Computed values

| formula | system | theory | remark | Bader charge qB of the B impurity [e] | expansion normal to the boundary relative to the clean boundary [Å] |
|---|---|---|---|---|---|
| interstitial B at the Σ9 (221)[1-10] symmetric tilt grain boundary in fluorite CoSi2 | 0.79 solute atoms per nm² | r²SCAN | the solute's site lies off the boundary plane | -1.96 | 0.03 |